Ca1 Cd1 Cl4, two-dimensional structure
functional: PW91
VBM depth below vacuum: 8.10 eV

orthorhombic B2 Co1 Fe2 Pt1 in #42
functional: LDA
remark: doubtful
mean density of states in a window of roughly ±0.2 eV centred on E_F: 1.036 states/eV per atom
electron spin polarization in an energy window around E_F: -40.58 %